DFT results

formula & symmetry & case & method & theoretical widest gap near the Fermi level [eV] & theoretical gap between filled and empty levels [eV] \\
\hline
CdI3 & C2 & neutral I vacancy (site 1 of 4), 32-atom cell & r2SCAN & 1.196 & 0.000 \\